Ga8P2As4BiSb (space group I-42m) was studied in PET-MAD-S 1.6 (machine-learned potential), where its bulk modulus B equals 61 GPa.